At the r2SCAN level, the (011) facet of IrFe<sub>5</sub> [Cmmm] shows a surface energy γ of 2.71 J m-2.